Formula  Space group  System  Theory  Result
WC-type chromium monocarbide  P-6m2  -  GGA-PBE  shear modulus 245 GPa; Young's modulus 595 GPa
YIr2Si2  P4/nmm  -  r2SCAN meta-GGA  theoretical density 10.61 g/cm^3; E_hull (compound itself excluded from the hull) 28 meV/atom; cohesion energy 6.69 eV/atom; density of states at the Fermi level 0.44 per eV per atom
Mg4Bi3  R3c  -  GGA-PBE  net magnetic moment μ 0.0 Bohr magnetons per atom
Cs3SbS3  P213  gap: HSE06, wavelength: 589, thickness: 500  an independent-particle absorption spectrum (r2SCAN+rVV10, shifted to HSE06's gap)  difference in optical absorption threshold between polarizations 0.00 eV; abs. coeff. (589 nm) 0.00 per μm; birefringence at 589 nm 0.000